Computed values

We ran r2SCAN+U on the (0001) surface of Al4Cr2O9 in P-3c1 (ending in Al over 3 O, from the bulk band edges) and found that its E_vac − E_CBM is 2.1 eV.
When Bi_{Se} in trigonal Bi₂Ca₂Se₅ in P3̄m1 (site 2d at 1/3 2/3 0.41, in the growth that favours it most) is calculated with r2SCAN+rVV10 with HSE06 band edges (remark: further charges may be stable), the formation energy with the Fermi level at midgap is 0.66 eV.
We ran r2SCAN+rVV10 with HSE06 band edges on La on Ba's site in Ba2CaAl2P4 in C2/m (in the growth that favours it most) and found that its ΔE_f(q = +1) with the Fermi energy at the VBM is -0.23 eV and its ΔE_f(q = 0) with the Fermi energy at the VBM is 0.76 eV.
When Li on Sr's site in SrGeO3 in P-1 (site 2i at 0.42 0.84 0.99) is calculated with r2SCAN with HSE06 band edges (remark: further charges may be stable), the (-/0) thermodynamic transition level above the valence band edge is 1.58 eV and the (-/0) thermodynamic transition level below the conduction band edge is 3.67 eV.
When Nb_{Hf} in rhombohedral Sr₇HfB₆O₁₈ in R3̄ is calculated with r2SCAN with HSE06 band edges, the number of unpaired electrons (q = +1) is 0.00, the number of unpaired electrons (q = 0) is 1, the number of unpaired electrons (q = -1) is 2 and the number of unpaired electrons (q = -2) is 3.
We ran DFT (r2SCAN) on the (001) triclinic MgBi₄O₈ surface in P1̄ (top layer half a layer of Bi, then Bi and O, from the bulk band edges) and found that its E_vac − E_CBM is 3.5 eV.
We ran DFT (r2SCAN) on the (001) tetragonal In₅IrY surface in P4/mmm (top layer half a layer of Ir, then 2 In) and found that its outward displacement of the outermost Ir atoms relative to the slab centre is -0.92 Å.
We ran DFT (r2SCAN) on a dilute Al solute in TaPd in P4/nmm (remark: it replaces Ta; with a chemical potential of -0.13 eV for the replaced atom) and found that its E_sol relative to the pure solute element is -0.92 eV.
When the (100) cubic PtBaGe surface in P2₁3 (top layer Pt, then Ba) is calculated with DFT (r2SCAN), the outward displacement of the outermost Pt atoms relative to the slab centre is -0.52 Å.
We ran r2SCAN+rVV10 with HSE06 band edges on B_{Ge} in tetragonal In₂GeSe in I4̄2d (in the growth that favours it most) and found that its formation energy with the Fermi level at midgap is 1.74 eV.
When the (101) tetragonal Ga₂Sc₆CO surface in P4/mmm (top layer half a layer of Sc₂O, then ScGa) is calculated with DFT (r2SCAN), the workfunction is 3.2 eV.
We ran r2SCAN+U on the (010) surface of Ca2MoO4 in Pbca (ending in O over Ca, from the bulk band edges) and found that its E_vac − E_CBM is 2.9 eV.
We ran hybrid DFT (HSE06) on the (111) cubic Ni₂SiO₄ surface in Fd3̄m (top layer half a layer of Ni, then 4 O, from the bulk band edges) and found that its E_vac − E_CBM is 0.2 eV.
When Fe_{Mg} in clinoenstatite-type MgGeO₃ (site 4e at 0 0.09 0.25) is calculated with r2SCAN with HSE06 band edges, the FWHM at 300 K of the luminescence from hole capture by a centre of charge 0 is 0.61 eV.
We ran r2SCAN+rVV10 on BiSiSe3 in R-3 and found that its electron affinity of an isolated layer is 4.16 eV, its layer thickness d (between outermost atomic centres) is 3.74 Å, its layer strain upon isolation from the bulk is -0.2 %, its bulk layer spacing d is 6.85 Å and its shortest interatomic distance between layers is 3.81 Å.
When Sb_{Sn} in chalcopyrite SnMgAs₂ in I4̄2d is calculated with hybrid DFT (HSE06), the (0/+) thermodynamic transition level above the valence band edge is 1.29 eV and the (0/+) thermodynamic transition level below the conduction band edge is 0.01 eV.
When Cr on Cu's site in CuBS2 in I-42d (in the growth that favours it most) is calculated with r2SCAN with HSE06 band edges, the ΔE_f(q = +1) with the Fermi energy at the VBM is 0.98 eV, the ΔE_f(q = 0) with the Fermi energy at the VBM is 2.23 eV and the ΔE_f(q = -2) with the Fermi energy at the VBM is 8.13 eV.
We ran r2SCAN+rVV10 on a hole trapped by its own lattice distortion in orthorhombic GaYBa₂Te₅ in Cmc2₁ (remark: no self-trapped carrier was found) and found that its trapping energy E_trap is 0.00 eV.
When S_{Zn} in rhombohedral ordered ZnSe₀.₈S₀.₂ in R3m (site 3a at 0 0 0.6) is calculated with DD-RSH-CAM, the (2-/-) thermodynamic transition level above the valence band edge is 2.14 eV and the (2-/-) thermodynamic transition level below the conduction band edge is 0.94 eV.
We ran hybrid DFT (HSE06) on the (001) defect chalcopyrite Al₂HgTe₄ surface (top layer half a layer of Al, then 2 Te, from the bulk band edges) and found that its E_vac − E_CBM is 4.4 eV.
We ran DFT (r2SCAN) on the (101̄1) hexagonal GaNbTiC surface in P6̄m2 (top layer Ga, then Ti and C) and found that its workfunction is 4.1 eV.
We ran hybrid DFT (HSE06) on a configurationally random alloy of ZrO₀.₀₆₁Se₁.₉₃₉ in P3̄m1 (remark: The cell didn't keep the structure that is given, since its atoms moved up to 0.9 Å from their sites, so its values are those of a distorted form) and found that its computed energy gap is 1.1 eV.
We ran hybrid DFT (HSE06) on the (100) monoclinic As₂Se₃ surface in C2/m (top layer Se, then As, from the bulk band edges) and found that its E_vac − E_CBM is 4.3 eV.
When monoclinic Mg₃Se₂S in Cc is calculated with r2SCAN+rVV10, the enthalpy of formation is -1.5 eV per atom.
We ran DFT (r2SCAN) on the (001) orthorhombic CoMnP surface in Pnma (top layer Mn, then P) and found that its half the trace of the surface stress tensor (tensile positive) is 1.4 N/m.
When the (010) orthorhombic Ga₃LaSr surface in Cmcm (top layer Sr, then Ga) is calculated with DFT (r2SCAN), the outward displacement of the outermost Sr atoms relative to the slab centre is 0.00 Å.
We ran DFT (r2SCAN) on the (110) cubic La₂₁Fe₈C₁₂Bi₇ surface in Fm3̄m (top layer 2 Bi, then 2 La and 4 La) and found that its magnetic moment within the atomic spheres of the uppermost Fe atoms is 2.17 Bohr magnetons.
We ran DFT (r2SCAN) on the (100) monoclinic Tl₂Cu(SeO₄)₂·6H₂O surface in P2₁/c (top layer 2 O, then Tl) and found that its half the trace of the surface stress tensor (tensile positive) is 0.1 N/m.
When the (010) surface of NaMnF4 in P21/c (ending in F over F) is calculated with r2SCAN+U, the outward displacement of the outermost F atoms relative to the slab centre is -0.45 Å.
When the (201) orthorhombic Sn₃PbTe₄ surface in Cmmm (top layer Sn3PbTe4, then Sn3PbTe4) is calculated with r2SCAN+rVV10, the half the trace of the surface stress tensor (tensile positive) is -0.1 N/m.
We ran r2SCAN with HSE06 band edges on Cl_{O} in α-TiY₂O₅ (site 4c at 0.49 0.25 0.11) (remark: further charges may be stable) and found that its (0/+) thermodynamic transition level above the valence band edge is 4.30 eV and its (0/+) thermodynamic transition level below the conduction band edge is 0.89 eV.
When V_{Be} in rhombohedral BeK₄P₂ in R3̄m is calculated with r2SCAN+rVV10 with HSE06 band edges, the FWHM at 300 K of the luminescence from hole capture by a centre of charge 0 is 0.42 eV.